Si in place of Al at the Al$_{3}$Sc(111) / TaN(0001) (WC-type, Ta-terminated) coincidence interface, areal solute density 1/0.87 nm⁻², commensurate 1:4 surface cells, θ = 0°, ε(TaN) = -1.6%, -1.6% / r2SCAN meta-GGA (remark: not checked against measurements; an idealized interface, with no sites tried inside the TaN; the host has moments that may be an artifact; the conductor would break within itself first) / free-surface segregation energy from a substitutional site in bulk Al3Sc (negative if bound) (solute on the TaN fracture surface): 0.01 eV
Σ7 (312) twin boundary in B20 CoSi / RPBE (remark: not checked against measurements) / work of separation: 3.10 J/m²